When GaAlNAs (P3m1) is calculated with r2SCAN, the density of states within about 0.2 eV of the Fermi level is 0.087 states/eV per atom.

We ran PBEsol+D3(BJ) on AlBP2 (P-3m1) and found that its density of states within about 0.2 eV of the Fermi level is 0.314 states/eV per atom.

When ordered Ge0.8Sn0.2 (I-4m2) is calculated with GFN1-xTB (tight binding), the bulk modulus is 68 GPa.

We ran PET-OMAD-S (machine-learned potential) on α-cristobalite SiO2 (P41212) and found that its energy relative to the C2/c structure is -1.45 meV/atom.